DFT results

Within HSE06 on r2SCAN+rVV10 geometries, a CuInP2S6 monolayer (CuInP2S6-type) (with +1% strain applied biaxially, initialized polar and then relaxed, upward dipole) (remark: not checked against measurements) is found to have a 2D polarization Pz (+z upward, normal to the layers) of 4.430 pC/m and a change in electrostatic potential from the vacuum below to the vacuum above of 0.500 V.
2D In2Se3 (monolayer, structure type α-In2Se3) (relaxed from a polar start, fourfold metal below and sixfold above) was studied in HSE06 on r2SCAN+rVV10 geometries (remark: not checked against measurements; another form is lower than the polar one), where its 2D polarization Pz (+z upward, normal to the layers) equals -12.36 pC/m and its change in electrostatic potential from the vacuum below to the vacuum above equals -1.396 V.